| Crystal | Space group | Case | Theory | Work function [eV] |
|---|---|---|---|---|
| Ta2VC3 | Immm | (001) surface, 13.7 Å film | LDA | 4.36 |